Simulation summary

PBEsol run on Sc8As3Te3Se (#166), neutral Te_i center, 30-atom simulation cell, with respect to the elemental phases finished: defect formation enthalpy ΔHf = -3.30 eV
LDA run on PtNbHfS6 (#156), neutral V_S center (site 3 of 6), 36-atom simulation cell, with respect to the elemental phases (remark: doubtful: it includes the strain energy of another functional's geometry) finished: defect formation enthalpy ΔHf = 2.59 eV
PBEsol run on Al5Ge (#65), neutral Ge_Al center (site 3 of 3), in the aluminum-rich limit, using a cell of 36 atoms finished: defect formation enthalpy ΔHf = -0.02 eV
r2SCAN run on In3Pd12Sb (#123), neutral V_Pd center (site 5 of 5), 32-atom simulation cell, with respect to the elemental phases finished: defect formation enthalpy ΔHf = 0.94 eV